DFT results

formula	method	remark	result
a single Ag adatom on Cu(110)	RPBE	the same calculation in r2SCAN+rVV10 missed its lab check on barriers	hopping diffusion barrier in the easiest direction 0.234 eV; hopping diffusion barrier in the second easiest direction 0.754 eV; barrier for exchange with a surface atom 0.395 eV
Mn/Ru(0001) (single adatom, 1.5% biaxial compression)	r2SCAN+rVV10	not checked against measurements	hopping diffusion barrier in the easiest direction 0.134 eV
single tantalum atom on the (110) face of rhodium	DFT-PBEsol	the same calculation in r2SCAN+rVV10 missed its lab check on barriers; the adatom is metastable, as it's lower once it enters or rearranges the surface	hopping diffusion barrier in the easiest direction 0.358 eV; hopping diffusion barrier in the second easiest direction 2.183 eV; barrier for exchange with a surface atom 0.390 eV
a single Al adatom on Ta(110) under 3% of biaxial compression	r2SCAN+rVV10	not checked against measurements	hopping diffusion barrier in the easiest direction 0.276 eV